TeOF2 in Pca21
functional: r2SCAN+rVV10
NN Te–F separation: 1.87 Å
NN Te–O separation: 1.87 Å

BaLaZn$_{4}$ in Imm2, no. 44
functional: r2SCAN
d$_{NN}$(Zn–Zn): 2.68 Å
NN La–Zn separation: 3.13 Å
NN Ba–Zn separation: 3.23 Å

ZrRhPdAl in F-43m
functional: r2SCAN
NN Rh–Al separation: 2.76 Å
NN Zr–Pd separation: 2.76 Å
NN Zr–Rh separation: 2.76 Å

LaRh3P2 in C2/m
functional: r2SCAN
NN Rh–P separation: 2.28 Å
NN La–P separation: 2.99 Å

Sc$_{4}$SnSbO in Cmcm, no. 63
functional: r2SCAN
NN Sc–O separation: 2.12 Å
NN Sc–Sn separation: 2.94 Å
NN Sc–Sb separation: 2.95 Å

Na$_{2}$SnS$_{2}$F$_{2}$ in C2/m, no. 12
functional: r2SCAN
NN Sn–F separation: 2.11 Å
NN Na–F separation: 2.27 Å
NN Sn–S separation: 2.50 Å

C14H28CdN2O12S2 in P-1
functional: r2SCAN+rVV10
NN H–O separation: 0.98 Å
NN N–H separation: 1.03 Å
NN H–C separation: 1.08 Å
d$_{NN}$(C–C): 1.39 Å
NN O–S separation: 1.47 Å
NN Cd–O separation: 2.25 Å

In5Sn2Bi5 in C2/m
functional: r2SCAN+rVV10
d$_{NN}$(In–In): 3.14 Å
NN Sn–Bi separation: 3.15 Å
NN In–Bi separation: 3.22 Å